Simulation summary

| Formula | Space group | System | Method | Remark | Interatomic distance of the most elongated V-N neighbor pair at 12.5% strain in tension [Å] | Interatomic distance of the most elongated V-N neighbor pair at 15% strain in tension [Å] | Interatomic distance of the most elongated V-N neighbor pair at 17.5% strain in tension [Å] | Interatomic distance of the most elongated V-N neighbor pair at 20% strain in tension [Å] | Interatomic distance of the most elongated V-N neighbor pair at 22.5% strain in tension [Å] | Interatomic distance of the most elongated V-N neighbor pair at 25% strain in tension [Å] |
|---|---|---|---|---|---|---|---|---|---|---|
| VN (vanadium nitride) | Fm-3m | [110] tensile deformation with full transverse and shear relaxation | DFT (r2SCAN) | in r2SCAN the structure is unstable, or nearly so, even before it's strained | 2.127 | 2.149 | 2.174 | 2.199 | 2.226 | 2.254 |